| Compound | Space group | Case | Functional | Remark | Result |
|---|---|---|---|---|---|
| Sn₅S₂Te₃ | Cm | +2% equibiaxial strain in (001) | SevenNet-0 (machine-learned potential) | doubtful | mean biaxial stress (tension positive) 0.794 GPa |
| VFeSb | F4̄3m | at 2.5 gigapascals | PBEsol+DMFT | - | largest paramagnetic-state d-shell local moment at long times 0.000 μ_B; largest instantaneous d-shell moment m_inst 1.862 μ_B |
| gamma-H₄NBr | - | -0.75% uniaxial deformation along [100] | r2SCAN+D3(BJ) | - | wavenumber of the lowest-lying optical phonon at the Brillouin zone centre (negative if imaginary) 73.95 cm-1 |
| Li₆SbO₅I | F4̄3m | constrained to the Li₆PO₅I lattice | r2SCAN+D3(BJ)-ATM | - | static relative permittivity 8.2 |
| Cs₄Ca₄SbPAs₂ | I4mm | - | PBEsol+D3(BJ)+SOC | - | calculated bandgap 1.43 eV |
| CdHgTe₂ | R3m | - | GGA-PBEsol | doubtful | mean κ_lat (T = 300 K) 2.077 W/mK; phonon thermal conductivity along the c-axis at 300 K 2.034 W/mK; lattice thermal conductivity (κxx + κyy + κzz)/3 at 300 K with one isotope per element 2.089 W/mK |
| Li₂HgSiTe₄ | I4̄2m | - | r2SCAN+D4 | - | volume per atom 30.1 Å³ per atom |
| NbSnS2Se2 | P-1 | - | HSE06+D3(BJ) | - | average DOS within approximately ±0.4 eV of the Fermi level 0.290 states/eV per atom |
| Cr₂Ga | I4/mmm | - | RPA@r2SCAN | - | ΔHf -0.08 eV atom⁻¹ |
| In₃GaP₃As | R3m | - | HSE | - | volume per atom 25.0 Å³ per atom |
| dipotassium diselenide | P6̄m2 | - | r²SCAN | without LO-TO splitting | highest Γ-point phonon frequency 245 cm-1 |
| BaSrCaRuO₆ | I4̄ | - | DFT-LDA | doubtful: it includes the strain energy of another functional's geometry | ΔHf -2.53 eV atom⁻¹ |
| Co₂GaAl | P4/mmm | - | GGA-PBEsol | - | ΔHf -0.49 eV atom⁻¹ |
| In₃GaPSb₃ | R3m | at 2 gigapascals | r²SCAN | - | calculated bandgap 0.00 eV |
| RuCoPbO₆ | P312 | - | MACE-MPA-0 (machine-learned potential) | without LO-TO splitting | highest Γ-point phonon frequency 569 cm-1 |
| Zr2CO | P4/mmm | - | GGA-PBEsol | - | volume per atom 12.2 Å³ per atom |